Ag2ZnBr4 (P-42m)
functional: DSH
calculated VBM–CBM gap: 4.5 eV

MgHg2SSe2 (P1)
functional: HSE06
lattice parameter a: 4.269 Å
unit-cell parameter b: 5.990 Å
lattice parameter c: 7.346 Å
mass density: 6.276 g cm⁻³
mean distance to the closest neighbouring atom: 2.534 Å
mean separation ⟨d⟩ between selenium and its 4 closest neighbors: 2.634 Å

Zr6InBi (Pm-3)
functional: r2SCAN
lattice parameter a: 5.673 Å
mass density: 7.923 g cm⁻³
mean distance to the closest neighbouring atom: 2.888 Å
mean separation ⟨d⟩ between bismuth and its 12 closest neighbors: 3.181 Å

RbNa2SbO4 (I-42m), (100) slab, 5.9-Å-thick slab
functional: MACE-MPA-0 (machine-learned potential)
surface energy σ: 0.4 J/m^2

Cu2CdSnS3Se (Cm), substitutional Bi on the Sn site, site fraction 1/4
functional: r2SCAN
lattice parameter a: 8.003 Å
unit-cell parameter b: 8.030 Å
lattice parameter c: 6.854 Å
mean distance between the dopant and its 4 nearest neighbours: 2.674 Å
lattice volume change on a per-atom basis: 1.567 %

SrRhGa3 (I4mm), (100) slab, 13.0-Å-thick slab
functional: HSEsol
calculated VBM–CBM gap: 0.0 eV

Ni10Au2In3Co (Pmmm)
functional: r2SCAN
N(E) within ~0.4 eV of EF: 0.793 states/eV per atom
electron spin polarization in an energy window around EF: -57.60 %
maximum site-projected spin moment: 2.256 Bohr magnetons
mixing enthalpy with respect to I4/mmm Ni5AuIn2 and I4/mmm Ni5AuCo2: 20.66 meV/atom

La3NdTe4Cl4 (I4mm)
functional: PBEsol
mass density: 6.179 g cm⁻³
mean distance to the closest neighbouring atom: 3.062 Å
lattice parameter a: 6.309 Å
lattice parameter c: 16.38 Å
mean separation ⟨d⟩ between neodymium and its 9 closest neighbors: 3.152 Å
mean separation ⟨d⟩ between lanthanum and its 9 closest neighbors: 3.155 Å

LaPdBi2, (101)-oriented slab, ca. 8 Å thick, in the ordered crystal's own setting, outermost Bi sites occupied by As
functional: PBEsol
remark: doubtful
N(E) within ~0.2 eV of EF: 0.385 states/eV per atom

Fe2CoPdNi2 (C2/m)
functional: PBEsol
N(E) within ~0.2 eV of EF: 0.918 states/eV per atom
electron spin polarization in an energy window around EF: -62.12 %
maximum site-projected spin moment: 2.645 Bohr magnetons

MoCr2 (P63/mmc), neutral C interstitial defect, chromium-rich, 36 atoms/cell
functional: MACE-MPA-0 (machine-learned potential)
E_f: 0.4 eV

Cd3Zn2Se2Te3 (Cm), substitutional In on the Cd site (next to 4 Se), site fraction 1/9
functional: HSE06
remark: doubtful: it includes the strain energy of another functional's geometry
energy of substitution: 1.2 eV

Sc4SbTeSe2 (P2/m)
functional: PBEsol
N(E) within ~0.4 eV of EF: 0.515 states/eV per atom
shear modulus (VRH average): 43.75 GPa
isotropic Young's modulus in the Voigt–Reuss–Hill (VRH) scheme: 111.0 GPa
ν_VRH: 0.268
longitudinal wave velocity of the polycrystalline aggregate: 4.983 km s⁻¹
shear sound speed (polycrystalline): 2.805 km s⁻¹

Ga5NPAs3 (Cm), (010) slab, 3.8-Å-thick slab
functional: SG4
IP: 5.4 eV

Y6GaAs2Se3 (C2/m), neutral vacant Y site (next to 2 As, 1 Ga and 3 Se), 36-atom cell, μi = μi(pure element)
functional: r2SCAN
E_f: 3.4 eV

InGa6Sb7 (P1)
functional: MGGAC
calculated largest eigenvalue gap in the neighborhood of the Fermi level: 1.298 eV
calculated energy gap between occupied and unoccupied states: 1.298 eV